According to HSE06 hybrid DFT, oxygen interstitial close to the amorphous SiO₂/amorphous InGaZnO₄ interface (site 4.7 Å deep on the a-InGaZnO₄ side of interface 1, coordination 1 Ga + 1 In + 1 O for q = +2, 2 Ga + 2 In for q = -2) (remark: one site in one model; a metastable level; the glass itself may hold the carrier; includes a wider rearrangement of the stack; the defect moves or rebonds away from this site; not converged with the cell's size; this method missed its lab check; includes rebonding) has a ΔQ between the relaxed geometries of charge states 0 and -1 of 17.9 amu^½ Å.
According to r2SCAN meta-GGA, a H interstitial defect in alpha-calcium fluoride (total magnetization (μB): 0 for q = +1, 1 for q = 0) (remark: one charge is never the lowest (negative U)) has a mass-weighted atomic displacement between the relaxed +1 and 0 charge states of 4.51 amu^½ Å and a largest atomic displacement between the +1 and 0 charge states of 1.92 Å.
According to HSE06+D3(BJ), S on O's site near the interface of amorphous Al2O3 on monolayer MoS2 (1.0 Å into the amorphous Al2O3 from interface 1, at a site bonded to 3 Al) (remark: one site in one model; a metastable level; includes a wider rearrangement of the stack; not converged with the cell's size; this method missed its lab check) has a ΔQ between the relaxed geometries of charge states +1 and 0 of 2.4 amu^½ Å.
At the HSE06 hybrid DFT level, interstitial H near the Al₂SiO₅/GaN(0001) interface (N-face (0001̄) GaN/Al₂SiO₅ interface 2, 5.1 Å on the GaN side, bonded to 1 N in charge state +1, to 3 Ga in charge state -1) (remark: one site in one model; this method missed its lab check; includes rebonding) shows a ΔQ between the relaxed geometries of charge states +1 and -1 of 10.0 amu^½ Å.
At the HSE06 hybrid DFT level, O-site C in A-type lanthanum oxide (overall spin moment 0 μB when the defect charge is +6, 1 μB when it is +5, metastable arrangement when it is +6) (remark: one charge is never the lowest (negative U); an unsure charge correction) shows a mass-weighted atomic displacement between the relaxed +6 and +5 charge states of 3.23 amu^½ Å and a largest atomic displacement between the +6 and +5 charge states of 0.38 Å.
According to HSE06 hybrid DFT, Ge-site Ru in rutile germanium dioxide (total magnetization (μB): 3 for q = +1, 2 for q = 0) has a mass-weighted atomic displacement between the relaxed +1 and 0 charge states of 0.97 amu^½ Å and a largest atomic displacement between the +1 and 0 charge states of 0.05 Å.
According to DD-r2SCAN, Si-site Ru in 4H-silicon carbide (at the h site of Si, total magnetic moment 1 μ_B for q = +1 and 0 μ_B for q = 0) has a mass-weighted atomic displacement between the relaxed +1 and 0 charge states of 0.50 amu^½ Å and a largest atomic displacement between the +1 and 0 charge states of 0.04 Å.
At the HSE06 hybrid DFT level, near-interface V_N, SiO₂ on the polar faces of Al₀.₂₅Ga₀.₇₅N (0.7 Å into the Al0.25Ga0.75N from interface 2, the N face, (000-1), of Al0.25Ga0.75N against SiO2, at a site bonded to 1 Al + 2 Ga + 1 Si) (remark: one site in one model; a metastable level; the defect moves or rebonds away from this site; includes a wider rearrangement of the stack; its rebonding leaves an atom further out short of a bond; this method missed its lab check; includes rebonding) shows a ΔQ between the relaxed geometries of charge states +2 and +1 of 12.3 amu^½ Å.